| Compound | Symmetry | System | Theory | Remark | Result |
|---|---|---|---|---|---|
| zinc blende cadmium telluride | F-43m, #216 | point defect Sb_Cd, total spin moment of 0 μB in the +1 charge state and 1 μB in the 0 charge state | r2SCAN meta-GGA | one vibration describes it poorly; such values missed their lab check | dimensionless Huang–Rhys coupling constant S for the defect relaxing in charge state +1 from its charge 0 geometry 85; 1D effective phonon energy ħΩ, charge +1, +1/0 CCD 8 meV; 1D effective phonon energy ħΩ, charge 0, +1/0 CCD 6 meV; luminescence band width at 0 K for capture of a hole by the defect with charge 0 0.11 eV |
| diamond-cubic germanium | - | Fᵢ–S_Ge center, total spin moment of 1 μB in the 0 charge state and 0 μB in the -1 charge state | HSE06 hybrid DFT | one charge is never the lowest (negative U); it has rearranged away from the named sites; one vibration describes it poorly; from an extrapolated curve; such values missed their lab check | dimensionless Huang–Rhys coupling constant S for the defect relaxing in charge state -1 from its charge 0 geometry 29 |